Simulation summary

WC predicts that Sc3VRu4 (R-3m) (-1.5% (0001) biaxial strain) has a calculated electronic band gap of 0.00 eV. GGA-PBEsol gives MgCoZn2O6 (R3) (at 5 GPa) an atomic volume of 9.5 Å³/atom. PBE0-1/3 gives SrAg2GeS2Se2 (P21212) (remark: doubtful: it includes the strain energy of another functional's geometry) an energy relative to the C2 ordering of 0.575 meV per atom. r2SCAN+rVV10 gives Ti3SSe2Te3 (P3m1) a crystallographic density Dx of 5.409 g/cm³, an average nearest-neighbor distance ⟨dNN⟩ of 2.620 angstrom, a cell length a of 3.635 angstrom, a unit-cell edge length c of 19.22 angstrom and a mean distance between the Ti site and its first-shell neighbors of 2.610 angstrom. TASK gives Ga3AlPSb3 (Pmm2) an electron band mass of 0.17 m_0. r2SCAN meta-GGA gives Mn2Ga2Si (P-3m1) (-1% (0001) biaxial strain) a near-Fermi-level density of states (DOS, window half-width ≈ 0.2 eV) of 0.435 states/eV per atom, a spin polarization near EF of -32.41 % and a largest local spin magnetic moment μ_spin of 2.469 Bohr magnetons. MACE-MPA-0 (machine-learned potential) gives Pb2ScNbO6 (C2/m) a B0 of 152 GPa. HSE06+D3 gives C8H6O4S2W (P-1) (at 2 GPa) a calculated smallest direct gap of 2.388 eV and an orientationally averaged effective hole mass (harmonic average) of 3.087 m_0. GGA-PBEsol gives Mg5SnS5Se (Pm) an atomic volume of 19.0 Å³/atom. GGA-PBEsol gives MgCdZnHgTe4 (Pmm2) (+1% [010] uniaxial strain) an atomic volume of 32.4 Å³/atom. rev-vdW-DF2 gives Te2O3F2 (P-1) a median photon energy hν for optical transitions of 6.338 eV. WC gives Sc2CuAgO4 (P-6m2) an electron band mass of 0.78 m_0. M08-SO gives Ga2Al4AsBi5 (P3m1) a calculated smallest direct gap of 1.397 eV. r2SCAN meta-GGA predicts that W2MnPtNi2 (P4mm) (-0.8% (100) biaxial strain) has a near-Fermi-level density of states (DOS, window half-width ≈ 0.4 eV) of 0.760 states/eV per atom and a largest local spin magnetic moment μ_spin of 3.376 Bohr magnetons. GGA-PBEsol predicts that Ru2Al3 (I4/mmm) (-1.5% (001) biaxial strain) has a near-Fermi-level density of states (DOS, window half-width ≈ 0.2 eV) of 0.294 states/eV per atom, an E(ε) − E(0) of 7.367 meV per atom and a half-trace of the in-plane stress tensor (compression negative) of -5.767 GPa. HSE06 hybrid DFT gives MgPt6Ga (P4/mmm) a near-Fermi-level density of states (DOS, window half-width ≈ 0.2 eV) of 0.535 states/eV per atom, an arithmetic mean of the Voigt and Reuss shear moduli of 85.96 GPa, a Young's modulus E in the Hill approximation of 228.8 GPa, an elastic constant C11 of 299.6 GPa, an elastic constant C12 of 189.5 GPa and an elastic constant C13 of 185.0 GPa. SevenNet-0 (machine-learned potential) predicts that Gd3TiO (P-4m2) has an atomic volume of 23.8 Å³/atom. r2SCAN+D3(BJ) predicts that Ti2Pt3S4Se6 (P3m1) (at 8 GPa) has an atomic volume of 18.1 Å³/atom. vdW-DF3-opt1 gives RhCoZnAl (F-43m) a lowest zone-center optical phonon frequency (negative if imaginary) of 206.5 cm^-1. r2SCAN meta-GGA gives AgAuGaBO4 (I-4) a crystallographic density Dx of 8.160 g/cm³, an average nearest-neighbor distance ⟨dNN⟩ of 1.765 angstrom, a cell length a of 4.910 angstrom, a unit-cell edge length c of 7.586 angstrom and an average distance from the Au site to its 4 nearest neighbors of 2.372 angstrom. MS-PBEl gives ScTa2Ga4 (I4/mmm) a near-Fermi-level density of states (DOS, window half-width ≈ 0.2 eV) of 0.372 states/eV per atom. rev-vdW-DF2 predicts that LaH2Br (R-3m) has an atomic volume of 18.5 Å³/atom. GGA-PBEsol gives Zn3Sn3S4Se2 (C2/m) a crystallographic density Dx of 5.667 g/cm³, an average nearest-neighbor distance ⟨dNN⟩ of 2.622 angstrom, a cell length a of 16.90 angstrom, a cell length b of 3.852 angstrom, a unit-cell edge length c of 7.776 angstrom and a lattice angle β of the conventional cell of 103.9 deg. DFT-LDA gives Mg4CoCu3 (P4/mmm) a near-Fermi-level density of states (DOS, window half-width ≈ 0.2 eV) of 0.498 states/eV per atom, a spin polarization near EF of -21.55 % and a largest local spin magnetic moment μ_spin of 0.771 Bohr magnetons.